- FeCuCa2O3S, (100) slab, approximately 8 Å thick, with Al on the outermost Fe sites: r2SCAN net magnetic moment μ 0.31 Bohr magnetons per atom
- Ru2YAsP (space group Fmm2): PBEsol+DMFT long-time d-shell moment in the paramagnet (maximum over sites) 0.068 Bohr magnetons, max. instantaneous d moment 1.445 Bohr magnetons, mass enhancement m*/m 1.077
- AlB2-type TaB2(11-20) slab (space group P6/mmm), thickness t = 6.2 Å: PBEsol work function Φ 4.88 eV; vs measured: TaB2 (P6/mmm): work function = 4.09 eV (298 K)
- vanadium carbide V3C (space group Cmcm), Si substitutional on C, 1-in-6 replacement: r2SCAN substitutional energy 1.30 eV
- TaNi4Al5 (space group P4/mmm): PET-OMat-S (machine-learned potential) frequency of the lowest Γ-point optical mode (negative values denote imaginary frequencies) 75.93 cm-1
- vanadium tungsten nitride V3W3N4 (space group P4mm): PBEsol N(E) within ~0.4 eV of EF 0.493 states/eV per atom
- MoSi3C4 (space group P1), neutral vacancy on the C sublattice (site 2 of 4), 32-atom supercell, referenced to the pure elements: PBEsol E_form 1.29 eV
- La3Cu2Sn2 intermetallic (space group Immm), (100) facet, thickness t = 6.6 Å: r2SCAN E_surf 1.13 J m⁻²
- Sr2SnTe3 (space group C2/c): r2SCAN electron effective mass m* 0.22 m_0
- Sr5Ge2Si (space group I4/mcm), Ga substitutional on Si, 1-in-4 replacement: r2SCAN+SOC N(E) within ~0.4 eV of EF 0.576 states/eV per atom
- TaNbMo6 intermetallic (space group P4/mmm), neutral Ta-on-Nb antisite, periodic cell with 32 atoms: r2SCAN N(E) within ~0.4 eV of EF 0.487 states/eV per atom
- Cd4S2SeTe (space group Amm2): Stillinger-Weber (force field) isotropic shear modulus μ (Hill approximation) 31.13 GPa, E_VRH 78.26 GPa, VRH Poisson's ratio 0.257, isotropic aggregate VP 4.196 km/s, aggregate shear-wave velocity VS 2.400 km/s, elastic-constant Debye temperature TD 262.5 K
- yttrium manganese tin oxide Y2MnSnO6 (space group R3), neutral vacancy on the Sn sublattice, 40-atom supercell, referenced to the pure elements: optB88-vdW (remark: doubtful: it includes the strain energy of another functional's geometry) E_form 0.08 eV
- YAuBi2 intermetallic, (101) slab, thickness ≈ 8 Å, indexed as {112} in the underlying tetragonal cell, P substituted for the outermost Bi: HSE06 work function Φ 4.16 eV
- Rh7Ni2 intermetallic (space group P-31m): vdW-DF-C09 calculated bandgap 0.00 eV
- CoCu3Al6 (space group P3m1), (11-20) surface, 4.1 Å film: HISS N(E) within ~0.2 eV of EF 0.369 states/eV per atom
- MoTiSeTe3 (space group C2/m): HSE06 calculated bandgap 0.00 eV
- CsCl-type RuSi (space group Pm-3m), Rh substituting for Si, 1 in 16: PBEsol N(E) within ~0.4 eV of EF 0.255 states/eV per atom
- alpha-SrCN2 (space group Pnma): HSE12 calculated largest Eg near the Fermi energy 5.191 eV, calculated HOMO-LUMO energy gap ΔEHL 5.191 eV
- ZnMgSi2As4 (space group Ama2): r2SCAN volume per atom 22.8 A^3/atom
- Pd2AuCu2 intermetallic (space group C2/m): PET-MAD-S 1.6 (machine-learned potential) E_form -0.10 eV per atom
- V8Ru intermetallic (space group I4/mmm), (101) facet, thickness t = 11.2 Å: r2SCAN work function Φ 3.82 eV
- PdPtTe3Se (space group P3m1): r2SCAN+D3(BJ) N(E) within ~0.2 eV of EF 0.468 states/eV per atom
- CV2 (space group P-3m1), Re substitutional on vanadium, 1-in-18 replacement: HISS N(E) within ~0.4 eV of EF 0.336 states/eV per atom